| crystal | space group | method | calculated density [g/cm³] | average nearest-neighbor distance [angstrom] | lattice parameter a [angstrom] | c [angstrom] | avg. NN distance at the Ag site (12 neighbors) [angstrom] |
|---|---|---|---|---|---|---|---|
| Ag4NiAu | No. 123 | r2SCAN | 11.81 | 2.756 | 2.870 | 11.73 | 2.851 |